| Formula | Symmetry | System | Theory | Remark | Result |
|---|---|---|---|---|---|
| aluminum phosphate (AlPO4) | I-4 | - | DFT (PBEsol) | without LO-TO splitting | ω_max(Γ) 1093 cm⁻¹ |
| MgScSe2I | I-4m2 | - | PET-MAD-S 1.6 (machine-learned potential) | without LO-TO splitting | ω_max(Γ) 288 cm⁻¹ |
| In2Al2N3P | Pm | - | PBE+D3(BJ) | doubtful: it includes the strain energy of another functional's geometry | heat of formation -0.31 eV/atom |
| cubic perovskite cesium lead fluoride | - | +2% biaxial (001) strain at constant perpendicular cell length | DFT (PBE) | - | average nearest-neighbor distance 2.677 angstrom; d_min(F–first shell) 2.448 angstrom; longest F–X distance (X = first-shell neighbor) 2.497 angstrom |